Calculated properties

1. BaLa2Co intermetallic (P-3m1, no. 164): MACE-MPA-0 (machine-learned potential) (remark: without LO-TO splitting) maximum zone-center phonon frequency (no LO-TO splitting) 139 cm-1
2. Ag3SeF2 (Immm, no. 71): SevenNet-0 (machine-learned potential) (remark: doubtful: it relaxed to a cell whose proportions differ from the given one's by over 8%; without LO-TO splitting) maximum zone-center phonon frequency (no LO-TO splitting) 231 cm-1
3. Mg3In2Ga (Cmmm): PBEsol (remark: without LO-TO splitting) maximum zone-center phonon frequency (no LO-TO splitting) 221 cm-1
4. ordered YAs0.2Sb0.8 (I4/mmm, no. 139): SevenNet-0 (machine-learned potential) (remark: without LO-TO splitting) maximum zone-center phonon frequency (no LO-TO splitting) 173 cm-1
5. TiRhCoSn intermetallic (F-43m, no. 216): PBEsol (remark: not the ground state; without LO-TO splitting) maximum zone-center phonon frequency (no LO-TO splitting) 210 cm-1
6. LaCoC (P21/c): PBEsol (remark: without LO-TO splitting) maximum zone-center phonon frequency (no LO-TO splitting) 719 cm-1
7. gold copper silicide Au2Cu8Si (C2/m, no. 12): SevenNet-l3i5 (machine-learned potential) (remark: without LO-TO splitting) maximum zone-center phonon frequency (no LO-TO splitting) 252 cm-1
8. calcium platinum hydride CaPtH4 (Immm, no. 71): PBEsol (remark: without LO-TO splitting) maximum zone-center phonon frequency (no LO-TO splitting) 2107 cm-1